DFT results

## Ag₅Pt₂ (space group I4/mmm)
r2SCAN+SOC results
E_f: 0.00 eV per atom

## GaMg₂O₈Ti₃ (space group R3̄m)
PBEsol+DMFT results
maximum long-time d-shell magnetic moment in the paramagnetic phase: 0.519 Bohr magnetons
largest instantaneous d-shell magnetic moment: 1.345 Bohr magnetons
m*/m_band: 2.036

## KLiMnCl6 (space group P312)
HISS results
largest local spin magnetic moment μ_spin: 3.335 Bohr magnetons

## Bi₂MgSn (space group P4/mmm)
MN15-L results
remark: doubtful
electronic DOS in a window of about ±0.2 eV centered on the Fermi energy: 0.519 states/eV per atom
average Fermi velocity: 7.593 10⁵ m/s